Simulation summary

When a neutral palladium vacancy (V_Pd) (site 3 of 3) in PtPd5Si3 [Cm] (cell size N_atoms = 27) is calculated with DFT-PBEsol, the density of states within about 0.4 eV of the Fermi energy is 0.212 states/eV per atom.
When gallium incorporated on the germanium sublattice (Ga_Ge) in Si7Ge [R3] (substituted fraction x = 1/4) is calculated with DFT (LDA), the density of states within about 0.4 eV of the Fermi energy is 0.123 states/eV per atom.